[r²SCAN] AuCaCuSr (space group Amm2, No. 38): density = 6.045 g/cm³, mean distance to the nearest neighbour = 2.884 Å, lattice constant a = 4.488 Å, lattice constant b = 4.283 Å, lattice constant c = 11.10 Å, mean distance from the Cu site to its 2 nearest neighbours = 2.646 Å
[r2SCAN+D3(BJ)] Ga2InSbTe6 (space group Cm): density = 6.043 g/cm³, mean distance to the nearest neighbour = 2.737 Å, lattice constant a = 21.04 Å, lattice constant b = 4.122 Å, lattice constant c = 7.263 Å, β of the conventional cell = 95.21 °
[HSE06] Cl6Cs2HgSr (space group Fm-3m, No. 225): density = 3.789 g/cm³, mean distance to the nearest neighbour = 2.936 Å, lattice constant a = 11.04 Å, mean distance from the Hg site to its 6 nearest neighbours = 2.672 Å
[r²SCAN] AgGaPPd4 (space group P4/mmm, No. 123): density = 9.920 g/cm³, mean distance to the nearest neighbour = 2.536 Å, lattice constant a = 3.954 Å, lattice constant c = 6.790 Å, mean distance from the Ag site to its 12 nearest neighbours = 2.797 Å
[r²SCAN] Al5InN4P2 (space group P3m1, No. 156): density = 3.662 g/cm³, mean distance to the nearest neighbour = 1.993 Å, lattice constant a = 3.164 Å, lattice constant c = 19.24 Å, mean distance from the In site to its 4 nearest neighbours = 2.994 Å
[r²SCAN] Ag2MgSnTe4 (space group I-42m, No. 121): density = 5.359 g/cm³, mean distance to the nearest neighbour = 2.789 Å, lattice constant a = 6.431 Å, lattice constant c = 13.02 Å, mean distance from the Te site to its 4 nearest neighbours = 2.797 Å
[r²SCAN] PdSi (space group P4/nmm, No. 129): density = 7.839 g/cm³, mean distance to the nearest neighbour = 2.443 Å, lattice constant a = 3.383 Å, lattice constant c = 4.978 Å, mean distance from the Pd site to its 6 nearest neighbours = 2.528 Å; vs lab value: PdSi (Pnma): density 7.69 g/cm³
[r2SCAN+rVV10] OSn (space group Pca21, No. 29): density = 5.880 g/cm³, mean distance to the nearest neighbour = 2.102 Å, lattice constant a = 5.343 Å, lattice constant b = 5.618 Å, lattice constant c = 5.069 Å, mean distance from Sn to its 3 nearest neighbours = 2.112 Å; vs lab value: OSn (P4/nmm): density 6.45 g/cm³ (given as specific gravity)
[r²SCAN] Ba2Zn3 (space group R-3m, No. 166): density = 4.680 g/cm³, mean distance to the nearest neighbour = 3.168 Å, lattice constant a = 4.710 Å, lattice constant c = 26.08 Å, mean distance from the Zn site to its first shell of neighbours = 3.112 Å
[r²SCAN] InMg4Zn3 (space group P4/mmm, No. 123): density = 4.514 g/cm³, mean distance to the nearest neighbour = 2.902 Å, lattice constant a = 4.330 Å, lattice constant c = 8.009 Å, mean distance from the Zn site to its first shell of neighbours = 3.010 Å
[r²SCAN] MnSbSnSr (space group Cmcm, No. 63): density = 5.543 g/cm³, mean distance to the nearest neighbour = 2.903 Å, lattice constant a = 4.784 Å, lattice constant b = 18.16 Å, lattice constant c = 5.284 Å, mean distance from Sr to its 17 nearest neighbours = 3.831 Å
[r²SCAN] AgAlO2 (space group P63/mmc, No. 194): density = 6.298 g/cm³, mean distance to the nearest neighbour = 1.965 Å, lattice constant a = 2.879 Å, lattice constant c = 12.25 Å, shortest distance from Ag to another atom = 2.110 Å; vs lab value: a = 2.896, c = 12.219 Å (2H, single crystal, X-ray diffraction)
[r²SCAN] HfNb2O4 (space group I41/amd, No. 141): density = 9.161 g/cm³, mean distance to the nearest neighbour = 2.115 Å, lattice constant a = 6.736 Å, lattice constant c = 6.843 Å, mean distance from the Nb site to its 6 nearest neighbours = 2.223 Å
[HSE06] post-perovskite GeMgO3 (space group Cmcm, No. 63): density = 5.309 g/cm³, mean distance to the nearest neighbour = 1.924 Å, lattice constant a = 2.805 Å, lattice constant b = 9.337 Å, lattice constant c = 6.923 Å, mean distance from Ge to its 6 nearest neighbours = 1.900 Å; vs lab value: GeMgO3 (ilmenite, R-3): density 4.97 g/cm³
[r²SCAN] V2W3 (space group R-3m, No. 166): density = 14.68 g/cm³, mean distance to the nearest neighbour = 2.668 Å, lattice constant a = 4.356 Å, lattice constant c = 13.49 Å, mean distance from the W site to its 8 nearest neighbours = 2.677 Å
[r²SCAN] TaWTi2C4 (space group P3m1): density = 9.745 g/cm³, mean distance to the nearest neighbour = 2.196 Å, lattice constant a = 2.999 Å, lattice constant c = 11.12 Å, mean distance from the Ti site to its 6 nearest neighbours = 2.219 Å
[r²SCAN] Cd4LaY (space group F-43m, No. 216): density = 7.499 g/cm³, mean distance to the nearest neighbour = 3.151 Å, lattice constant a = 8.435 Å, mean distance from the Cd site to its 6 nearest neighbours = 2.982 Å
[r²SCAN] As3PdZr2 (space group P-4m2, No. 115): density = 7.527 g/cm³, mean distance to the nearest neighbour = 2.716 Å, lattice constant a = 3.724 Å, lattice constant c = 8.170 Å, mean distance from the As site to its first shell of neighbours = 2.777 Å
[PBEsol] LaSb2 (space group P21/c, No. 14): density = 7.212 g/cm³, mean distance to the nearest neighbour = 3.018 Å, lattice constant a = 4.447 Å, lattice constant b = 7.298 Å, lattice constant c = 11.46 Å, β of the conventional cell = 108.8 °
[HSE06] AlN4Sc3 (space group Pm-3m, No. 221), -2.25% uniaxial strain along [001]: density = 4.267 g/cm³, mean distance to the nearest neighbour = 2.156 Å, shortest distance from Al to its first shell of neighbours = 2.156 Å, longest distance from Al to its first shell of neighbours = 2.217 Å, mean transverse strain = 0.552 %
[r²SCAN] Ag2La2S5SeSr2 (space group Cm, No. 8): density = 4.894 g/cm³, mean distance to the nearest neighbour = 2.799 Å, lattice constant a = 18.09 Å, lattice constant b = 4.128 Å, lattice constant c = 8.513 Å, β of the conventional cell = 104.2 °
[r2SCAN+D3(BJ)] MoOS7W3 (space group Pm, No. 6): density = 7.093 g/cm³, mean distance to the nearest neighbour = 2.317 Å, lattice constant a = 5.392 Å, lattice constant b = 3.120 Å, lattice constant c = 12.36 Å, β of the conventional cell = 90.41 °
[r2SCAN+D3(BJ)] AlIS (space group C2/m, No. 12): density = 3.443 g/cm³, mean distance to the nearest neighbour = 2.361 Å, lattice constant a = 14.44 Å, lattice constant b = 3.810 Å, lattice constant c = 6.903 Å, β of the conventional cell = 109.2 °
[PBEsol] Co2Pt2Al (space group C2/m): density = 13.74 g/cm³, mean distance to the nearest neighbour = 2.534 Å, lattice constant a = 8.096 Å, lattice constant b = 3.762 Å, lattice constant c = 5.689 Å, β of the conventional cell = 131.7 °
[HSE06] Mg3O2S2Zn (space group C2, No. 5): density = 3.020 g/cm³, mean distance to the nearest neighbour = 2.081 Å, lattice constant a = 10.95 Å, lattice constant b = 5.149 Å, lattice constant c = 5.136 Å, β of the conventional cell = 117.1 °
[r²SCAN] AgGaPt2 (space group I4/mmm, No. 139): density = 15.37 g/cm³, mean distance to the nearest neighbour = 2.745 Å, lattice constant a = 4.096 Å, lattice constant c = 7.313 Å, mean distance from the Ag site to its 12 nearest neighbours = 2.795 Å
[r²SCAN] Al2Cu2O3S (space group Cm, No. 8): density = 4.820 g/cm³, mean distance to the nearest neighbour = 1.940 Å, lattice constant a = 11.62 Å, lattice constant b = 3.020 Å, lattice constant c = 5.135 Å, β of the conventional cell = 93.44 °
[PBEsol] AlNi2Ti (space group Fm-3m, No. 225): density = 6.450 g/cm³, mean distance to the nearest neighbour = 2.524 Å, lattice constant a = 5.828 Å, mean distance from the Ni site to its 8 nearest neighbours = 2.524 Å; vs lab value: density 6.38 g/cm³ (DO3), a = 5.865 Å (L2_1)
[r2SCAN+D3(BJ)] BrI3Nb2O2 (space group P1, No. 1): density = 5.385 g/cm³, mean distance to the nearest neighbour = 2.306 Å, lattice constant a = 3.895 Å, lattice constant b = 7.435 Å, lattice constant c = 7.704 Å, mean distance from Br to its 2 nearest neighbours = 2.596 Å
[r²SCAN] Mo4NbZr (space group F-43m, No. 216): density = 8.894 g/cm³, mean distance to the nearest neighbour = 2.806 Å, lattice constant a = 7.513 Å, mean distance from the Nb site to its 16 nearest neighbours = 3.149 Å
[r²SCAN] IrLaPdTi2 (space group I4mm, No. 107): density = 8.668 g/cm³, mean distance to the nearest neighbour = 2.699 Å, lattice constant a = 4.373 Å, lattice constant c = 10.69 Å, mean distance from the Ir site to its 5 nearest neighbours = 2.549 Å
[r²SCAN] HfTaZn (space group Fmmm, No. 69): density = 13.28 g/cm³, mean distance to the nearest neighbour = 2.678 Å, lattice constant a = 4.974 Å, lattice constant b = 9.225 Å, lattice constant c = 9.260 Å, mean distance from the Zn site to its 10 nearest neighbours = 2.717 Å